Computed values

intermetallic TaNbRe2 (space group Fm-3m) | r2SCAN | formation enthalpy -0.43 eV atom⁻¹
Cs3CaF5 (cesium calcium fluoride) (space group Immm) | r2SCAN | formation enthalpy -3.33 eV atom⁻¹
K2PdBr6 (space group Fm-3m) | HSE06+D3 | formation enthalpy -1.07 eV atom⁻¹
intermetallic Ac2Hg3Ga4Sn (space group P-4m2) | r2SCAN | formation enthalpy -0.47 eV atom⁻¹
KScO2 (potassium scandium oxide) (space group P63/mmc) | r2SCAN | formation enthalpy -3.02 eV atom⁻¹
intermetallic TiRuIrIn (space group R-3m) | r2SCAN | formation enthalpy -0.62 eV atom⁻¹
Ag2ZnTeI2 (space group P3m1) | r2SCAN | formation enthalpy -0.38 eV atom⁻¹
Sr7Ti9P4O16 (space group I4mm) | r2SCAN | formation enthalpy -2.85 eV atom⁻¹
Cu7Ga11S20 (copper gallium sulfide) (space group P222) | HSE06+D3 | formation enthalpy -0.71 eV atom⁻¹
intermetallic ErMgGa (space group P-62m) | r2SCAN | formation enthalpy -0.56 eV atom⁻¹
RbCu2TaS4 (rubidium copper tantalum sulfide) (space group Ama2) | r2SCAN | formation enthalpy -1.03 eV atom⁻¹
antiperovskite Na3OCl | HSE06+D3 | formation enthalpy -1.65 eV atom⁻¹
β-GdH2 | r2SCAN | formation enthalpy -0.74 eV atom⁻¹; vs measured: formation enthalpy = -196.2 kJ/mol (single crystal, 298 K)
Cs2MgBr4 (space group Pnma) | r2SCAN | formation enthalpy -1.93 eV atom⁻¹
BaB2C2 (space group I4/mcm) | r2SCAN | formation enthalpy -0.30 eV atom⁻¹
LiMgN (lithium magnesium nitride) (space group F-43m) | HSE06 | formation enthalpy -0.67 eV atom⁻¹
LiLaGeSe4 (space group P21/m) | PBEsol | formation enthalpy -1.06 eV atom⁻¹
ScOF (space group C2/m) | HSE06 | formation enthalpy -3.89 eV atom⁻¹
Ag2ZnSiO4 (space group C222) | r2SCAN | formation enthalpy -1.57 eV atom⁻¹
Cu2ZnGeTe4 (space group I-4) | r2SCAN+rVV10 | formation enthalpy -0.21 eV atom⁻¹
Cs2ZnSiTe4 (space group Imm2) | r2SCAN+rVV10 | formation enthalpy -0.76 eV atom⁻¹
Sr2YN2 (strontium yttrium nitride) (space group P-3m1) | r2SCAN+rVV10 | formation enthalpy -1.19 eV atom⁻¹
CaHf2S4 (calcium hafnium sulfide) (space group P2/m) | PBEsol | formation enthalpy -1.77 eV atom⁻¹
intermetallic Ca2ZnAl3 (space group R-3m) | r2SCAN | formation enthalpy -0.34 eV atom⁻¹